Calculated properties

We ran LAK on r²SCAN geometries on an In atom (bonded to 5 O; 2.76 Å from the defect) at interstitial H (charge +1; as a hydroxyl; nearest metals In at 2.6 Å, In at 2.6 Å, Zn at 2.8 Å, In at 2.8 Å and Zn at 3.0 Å) in amorphous InGaZnO₄ with a low mass density of 4.75 g cm⁻³ (remark: such values missed their lab check, which had only other elements; a learned potential made the glass) and found that its ¹¹⁵In NMR quadrupolar coupling parameter C_Q is -141 MHz.

When the (2 2 1) facet of titanium mononitride (Fm-3m) (unreconstructed stepped surface with N-terminated (111) terraces, edge termination ranked second in stability by PBEsol at midpoint chemical potentials, minimum coordination number 2 (on N), N-enriched by 0.33 atoms per period vs. bulk and terraces) is calculated with DFT (PBEsol) (remark: not checked against measurements; may include a rearrangement that the flat terrace's cell can't make), the surface energy (chemical potentials midway between the pure elements' limits) is 5.07 J/m².

We ran HSE06 + transition-state theory with a kT/h prefactor on a near-interface As-Ga3 dangling bond for HfO₂ on GaAs(110) (1.2 Å into the GaAs from interface 2, the lower (110) face of GaAs against HfO2, total charge 0, reaction: As• + H2 → As-H + H) (remark: one path at one site in one model; the dangling bond's spin starts on another atom; the released atom ends up bonded, not free; not checked against measurements) and found that its log10(kf/s⁻¹) with zero-point energy correction at 125 °C is 4.5, its log10(kf/s⁻¹) with zero-point energy correction at 400 °C is 8.1, its common logarithm of the zero-point-corrected back-reaction rate in s⁻¹ at 125 °C is 3.3 and its common logarithm of the zero-point-corrected back-reaction rate in s⁻¹ at 400 °C is 7.5.

We ran DFT (r2SCAN) on an O atom (bonded to 2 In and 2 Zn; 3.34 Å from the defect) at interstitial H (charge +1; as a hydroxyl; nearest metals Zn at 2.3 Å, Zn at 2.4 Å, Zn at 2.4 Å, In at 2.5 Å and Ga at 3.0 Å) in amorphous indium gallium zinc oxide with an atomic ratio of In:Ga:Zn = 4:2:3 (remark: such values missed their lab check; a learned potential made the glass; the sign means little, as η is near 1) and found that its ¹⁷O NMR quadrupolar coupling parameter C_Q is -2.68 MHz and its asymmetry parameter η of the electric field gradient tensor is 0.95.